Calculated properties

According to PET-MAD-S 1.6 (machine-learned potential), Ga6InSb7 (R3m) has a wavenumber of the lowest-lying optical phonon at the Brillouin zone centre (negative if imaginary) of 24.26 cm⁻¹.
At the PBE0 level, HfTiSn3S5Se5 (P3m1) (biaxially strained by -2.25% in the (0001) plane) shows a calculated direct band gap of 1.196 eV.